Calculated properties

Within DFT-r2SCAN, Ca2AgZn4Al3 [P-4m2] is found to have a wavelength (dip in reflectance) of 510 nm and a reflectance (dip in reflectance) of 50 %. Sc4Ca2P3O2 [#139] was studied in DFT-r2SCAN, where its wavelength (dip in reflectance) equals 570 nm and its reflectance (dip in reflectance) equals 17 %. Within DFT-r2SCAN, Ca3SiN [#221] is found to have a wavelength (dip in reflectance) of 640 nm and a reflectance (dip in reflectance) of 11 %. Within DFT-r2SCAN, intermetallic La6RhIrPt2 [#146] is found to have a wavelength (dip in reflectance) of 480 nm and a reflectance (dip in reflectance) of 38 %. Within DFT-r2SCAN, Zr5Si3Sb [P63/mcm] is found to have a wavelength (dip in reflectance) of 480 nm and a reflectance (dip in reflectance) of 44 %. intermetallic NbPd2 [#71] was studied in DFT-r2SCAN, where its wavelength (dip in reflectance) equals 550 nm and its reflectance (dip in reflectance) equals 51 %. magnesium silver germanide (MgAg6Ge) [#123] was studied in DFT-r2SCAN, where its wavelength (dip in reflectance) equals 420 nm and its reflectance (dip in reflectance) equals 54 %. Within r2SCAN+rVV10, BaGeP [#51] is found to have a wavelength (dip in reflectance) of 420 nm and a reflectance (dip in reflectance) of 26 %. ordered PdIn0.25Al0.75 [#166] was studied in DFT-r2SCAN, where its wavelength (dip in reflectance) equals 530 nm and its reflectance (dip in reflectance) equals 26 %. intermetallic Rh2IrGa4 [#65] was studied in DFT-r2SCAN, where its wavelength (dip in reflectance) equals 660 nm and its reflectance (dip in reflectance) equals 47 %. Within DFT-r2SCAN, intermetallic Ba2MgPt2 [#71] is found to have a wavelength (dip in reflectance) of 490 nm and a reflectance (dip in reflectance) of 36 %. Within DFT-r2SCAN, intermetallic Zr2Ir3In2 [#166] is found to have a wavelength (dip in reflectance) of 440 nm and a reflectance (dip in reflectance) of 41 %.